Simulation summary

formula; symmetry; method; formation energy per atom [eV per atom]
Cr2CoGa; P4/mmm; r²SCAN; 0.00